compound & case & method & remark & result \\
\hline
α-cristobalite SiO2(101) with 4.9 single silanols per nm² & C atom (bonded to 3 H and C; one of 3 alike) of intact adsorbed AlEt3, coverage 0.61 per nm² & HSE06 ΔSCF on r2SCAN+rVV10 geometries & not checked against measurements & C 1s core-level shift (CLS) referenced to the C atom with 3 H and one C as neighbors in an isolated triethylaluminum (TEA) molecule -0.91 eV \\
hydroxylated monoclinic HfO2(001) surface (7.6 bridging OH/nm²) & C atom (in C8H25HfN4; bonded to 3 H and N; C-N 1.47 Å; one of 2 alike) of reacted Hf(NMe2)4 (turned into C8H25HfN4 (with H from the slab, on Hf and O)), coverage 0.95 × 10¹⁴ cm⁻² & r2SCAN ΔSCF on r2SCAN+rVV10 geometries & not checked against measurements; other products may be lower & C 1s binding energy minus that of C bonded to 3 H and one N in Hf(NMe2)4 gas -0.98 eV; C 1s binding-energy shift excluding final-state relaxation (reference: C bonded to 3 H and N in the gas-phase Hf(NMe2)4 precursor) 0.28 eV; core-hole screening contribution to the C 1s core-level shift with respect to C bound to 3 H and N in gas-phase TDMAH -1.26 eV \\
clean (0001) surface of ruthenium & C atom (bonded to H and 2 C, and to Ru of the surface; one of 4 alike) of intact adsorbed benzotriazole, coverage 0.99 × 10¹⁴ cm⁻² & PBEsol ΔSCF on r2SCAN+rVV10 geometries & not checked against measurements & core-level C 1s binding-energy shift (relative to C bonded to H and 2 C in gaseous benzotriazole, 1.38 and 1.39 Å from its heavy neighbours, after adding the adsorbate-free surface's work function) -1.28 eV \\